DFT results

Compound & Symmetry & Case & Method & Remark & Result \\
\hline
Ir$_{2}$InGa & P4/mmm & - & MACE-MPA-0 (machine-learned potential) & - & ΔH$_{f}$ -0.24 eV atom⁻¹ \\
Rb$_{2}$CsTeH & P4/mmm & - & DFT (PBEsol) & - & hole effective mass (harmonic mean over directions) 0.629 m0; isotropic shear modulus μ (Hill approximation) 10.01 GPa; Young's modulus E in the Hill approximation 24.25 GPa; elastic stiffness constant C$_{11}$ 30.81 GPa; elastic stiffness constant C$_{12}$ 8.69 GPa \\
AgHSe & Aem2 & +3% biaxial strain in the (100) plane & HSE06+D3(BJ) & doubtful: it relaxed to a cell whose proportions differ from the given one's by over 8% & lowest q = 0 optical phonon frequency ν$_{opt}$ (minus sign if imaginary) 43.44 cm-1 \\
Ca$_{5}$AsP$_{7}$ & Cm & - & LAK & doubtful: it includes the strain energy of another functional's geometry & ΔH$_{f}$ -1.02 eV atom⁻¹ \\